First-principles data

Compound	Symmetry	Case	Functional	Remark	Result
UAsTe	P4/nmm	Se substituting for Te, 1 in 8	PBEsol	-	density of states within about 0.4 eV of the Fermi level 2.148 states/eV per atom; spin polarisation near the Fermi level 83.11 %; net spin moment of the cell 18.4 μB; largest spin moment on one atom 2.080 μB
ScFe₆Ge₄	R-3m, No. 166	-	r²SCAN	not the ground state	volume 14 Å³/atom
TaAl₆	I4/mmm, No. 139	-	r²SCAN+SOC	-	volume 16 Å³/atom
LiSrP	P4/nmm, No. 129	neutral Li monovacancy (VLi), simulation box of 24 atoms	PBEsol	-	theoretical widest gap near the Fermi level 0.829 eV; theoretical gap between filled and empty levels 0.000 eV
PbCd₃Se₂Te₂	Cm, No. 8	Sb substitutional on Se (SbSe) (4-fold site), substitution level 1/8	r²SCAN	-	lattice constant a 16.83 Å; lattice constant b 4.508 Å; lattice constant c 7.815 Å; mean distance from the doped site to its 4 nearest neighbours 2.795 Å; change in volume per atom 2.458 %
TiNbAl₂	P4/mmm, No. 123	neutral Al monovacancy (VAl), simulation box of 32 atoms	HSEsol	-	density of states within about 0.4 eV of the Fermi level 0.480 states/eV per atom
FeAuZn	P4/nmm, No. 129	Al substitutional on Fe (AlFe), substitution level 1/8	vdW-DF-cx	doubtful: it includes the strain energy of another functional's geometry	substitution energy -0.7 eV
Ca₂AgGa₅	P2₁/m, No. 11	neutral C in an interstitial position (Cᵢ), simulation box of 32 atoms	HSE06	-	density of states within about 0.4 eV of the Fermi level 0.248 states/eV per atom